{"compound": "beta-Sn", "space_group": "I41/amd", "method": "DFT (r2SCAN)", "B0 [GPa]": 54, "experimental value": "bulk modulus 55 GPa (white)"}
{"compound": "Na2AgF4", "space_group": "#14", "method": "DFT (r2SCAN)", "ΔHf [eV atom⁻¹]": -2.29}
{"compound": "Th3SiBi2", "space_group": "#164", "method": "DFT-PBEsol", "volume per atom [A^3/atom]": 30.8}
{"compound": "K3HSe2O8", "space_group": "#15", "method": "DFT (r2SCAN)", "ρ_calc [g cm⁻³]": 3.11, "energy relative to competing phases [meV atom⁻¹]": -3, "crystal binding energy relative to isolated atoms [eV atom⁻¹]": 3.71}
{"compound": "YNiSi3", "space_group": "#65", "method": "DFT (r2SCAN)", "B0 [GPa]": 128}
{"compound": "Ag2GaBS4", "space_group": "I-4", "system": "(110) surface", "method": "DFT (r2SCAN)", "surface energy [J m-2]": 0.70}
{"compound": "YSc2O4", "space_group": "#63", "method": "DFT (r2SCAN)", "ΔHf [eV atom⁻¹]": -3.65}
{"compound": "AgAuO2", "space_group": "#14", "method": "hybrid DFT (HSE06)", "calculated minimum vertical gap between the valence and conduction bands [eV]": 2.10}